ordered Al0.375Ga0.625P0.5As0.5 (space group P-1, triclinic) by GGA-PBEsol (remark: doubtful: the cell and its end members may not have kept one structure) => mixing enthalpy with respect to C2/m Al2PAs and C2/m Ga2PAs 14.32 meV/atom